S1 Se1 Zn2 (No. 187), at 4 GPa
functional: LDA
average volume per atom: 16 Å^3/atom

Co2FeAl (Fm-3m)
functional: LAK
remark: doubtful
N(E) within ~0.2 eV of EF: 0.318 states/eV per atom
spin polarization near EF: 7.97 %